r2SCAN meta-GGA gives orthorhombic Ni4GaGe (space group Pmn21, orthorhombic) a volume of 11.4 Å^3/atom. r2SCAN+U gives NdNiO3 (space group Pnma) a ρ of 7.47 g/cm³, a ΔE vs. competing phases of -40 meV/atom and a D(E_F) of 0.02 per eV per atom. HSEsol gives monoclinic Ca36N11Te18F (space group C2, monoclinic) a calculated band-gap energy of 0.85 eV. r2SCAN meta-GGA predicts that tetragonal YScSi (space group I4/mmm, tetragonal) has a highest magnetic moment on any atom of 0.22 μB, a magnetization of 0.14 T, an abs(P(E_F)) of 44 % and an energy of the lowest non-ferromagnetic order relative to the ferromagnetic state of 11 meV per magnetic atom. r2SCAN meta-GGA gives LiHoS2 (space group R-3m) a volume of 20.1 Å^3/atom. the study of a defect (r2SCAN+rVV10, against HSE06's band edges, with one trapped carrier's self-interaction removed) predicts that substitutional phosphorus on the sulfur site in monoclinic AgMgAlS3 (space group Cc, monoclinic) has a ΔH_f of the defect at E_F = E_VBM + E_g/2 in its most favorable growth limit of 1.46 eV, an acceptor-related emission peak energy of 1.74 eV and a defect capture barrier E_b (classical) of 2.38 eV. r2SCANh predicts that Ag15CuTa15NbO48 (space group P1) has a volume of 12.0 Å^3/atom. r2SCAN+rVV10 predicts that trigonal CaPbCdF6 (space group P-3m1, trigonal) has a bulk modulus K of 94 GPa.